When CuNi2Se4 in C2/m (on the lattice of CuFe2Se4) is calculated with r2SCAN, the density of states within about 0.2 eV of the Fermi energy is 0.595 states/eV per atom.
When Ti$_{4}$CrMoPt$_{2}$ in P4/mmm is calculated with AM05, the density of states within about 0.2 eV of the Fermi energy is 0.728 states/eV per atom.
When LuCo$_{5}$ in P6/mmm is calculated with WC, the density of states within about 0.2 eV of the Fermi energy is 1.578 states/eV per atom, the degree of spin polarisation around E$_{F}$ is -78.25 % and the largest atomic spin magnetic moment is 1.539 μ_B.
We ran r2SCAN on Y$_{4}$AuZn in P4/mmm and found that its density of states within about 0.2 eV of the Fermi energy is 1.280 states/eV per atom.
When Nb$_{2}$WCo$_{4}$Ni in Pmmm is calculated with PBEsol, the density of states within about 0.2 eV of the Fermi energy is 0.925 states/eV per atom.
We ran rMS-RPBEl on MoNi$_{3}$Ge$_{2}$Si$_{2}$ in Amm2 and found that its density of states within about 0.2 eV of the Fermi energy is 0.565 states/eV per atom.
When Ti$_{3}$VN$_{4}$ in Cmmm ((001) biaxial strain, ε = -1.5%) is calculated with r2SCAN, the density of states within about 0.2 eV of the Fermi energy is 0.459 states/eV per atom, the strain energy per atom is 8.695 meV atom⁻¹ and the average in-plane stress (σ$_{xx}$ + σ$_{yy}$)/2 (tensile > 0) is -10.03 GPa.
When CaYSe$_{2}$ in R$\bar{3}$m ((0001) biaxial strain, ε = +3%) is calculated with PBEsol, the density of states within about 0.2 eV of the Fermi energy is 0.400 states/eV per atom, the avg. Fermi velocity v$_{F}$ is 5.931 10⁵ m/s, the strain energy per atom is 13.31 meV atom⁻¹ and the average in-plane stress (σ$_{xx}$ + σ$_{yy}$)/2 (tensile > 0) is 2.999 GPa.
We ran PBEsol on V3Rh3Co2 in Immm (at 12 GPa) and found that its density of states within about 0.2 eV of the Fermi energy is 1.102 states/eV per atom, its degree of spin polarisation around E$_{F}$ is -0.13 % and its largest atomic spin magnetic moment is 0.266 μ_B.
We ran SG4 on Mo (+2.4% uniaxial deformation along [001]) and found that its density of states within about 0.2 eV of the Fermi energy is 0.619 states/eV per atom, its avg. Fermi velocity v$_{F}$ is 7.885 10⁵ m/s and its stress along the uniaxial loading direction (positive for tension) is 9.524 GPa.
When VMo$_{4}$Sn in Cmmm (pressurized to 3 GPa) is calculated with optB88-vdW, the density of states within about 0.2 eV of the Fermi energy is 1.002 states/eV per atom.
We ran r2SCAN on Zr$_{2}$Co$_{3}$NiSi$_{4}$ in C222 and found that its density of states within about 0.2 eV of the Fermi energy is 0.434 states/eV per atom, its degree of spin polarisation around E$_{F}$ is 3.54 %, its G$_{VRH}$ is 113.9 GPa, its aggregate Young's modulus Y (VRH) is 284.2 GPa, its largest atomic spin magnetic moment is 0.487 μ_B and its Voigt-Reuss-Hill Poisson ratio ν$_{VRH}$ is 0.247.
We ran HSE06 on Co$_{2}$Ga$_{2}$Se$_{5}$ in P$\bar{3}$m1 (pressurized to 1.5 GPa) (remark: doubtful) and found that its density of states within about 0.2 eV of the Fermi energy is 0.151 states/eV per atom.
When SrLi$_{2}$Cu in Cmcm is calculated with PBEsol (remark: doubtful), the density of states within about 0.2 eV of the Fermi energy is 0.461 states/eV per atom.
We ran HSE06 on Mg$_{2}$RuCu in P4/mmm (under biaxial strain of +3% in the (110) plane, other dimensions fixed) and found that its density of states within about 0.2 eV of the Fermi energy is 0.329 states/eV per atom, its avg. Fermi velocity v$_{F}$ is 5.650 10⁵ m/s, its strain energy per atom is 18.63 meV atom⁻¹ and its average in-plane stress (σ$_{xx}$ + σ$_{yy}$)/2 (tensile > 0) is 6.229 GPa.
We ran rev-vdW-DF2 on Sr$_{2}$CoO$_{2}$Cl$_{2}$ in I4/mmm and found that its density of states within about 0.2 eV of the Fermi energy is 0.455 states/eV per atom, its degree of spin polarisation around E$_{F}$ is -79.75 % and its largest atomic spin magnetic moment is 1.989 μ_B.